- methylated amorphous SiO2 (a model of SiOCH), with 2.8 Si-CH3 and 1.4 OH per nm², carrying the product of Ru(chd)(CO)3 → Ru(chd)(CO)2* + CO, reaction Ru(chd)(CO)2* + H2 → RuH(CO)2(chd·H)* (and then RuC8H10O2 leaves to the gas), supercell area 1.45 nm², p_gas = 10 Pa: transition-state theory on optB88-vdW//r2SCAN+rVV10 (remark: not checked against measurements; an upper limit; one patch of a glass that a learned potential made; the slab may have a lower form) log10 of the net rate per site in s⁻¹, ignoring competing reactions (150 °C) -2.5, log10 of the net rate per site in s⁻¹, ignoring competing reactions (250 °C) -1.5, log10 of the net rate per site in s⁻¹, ignoring competing reactions (350 °C) -0.9, log10 of the net rate per site in s⁻¹, ignoring competing reactions (450 °C) -0.4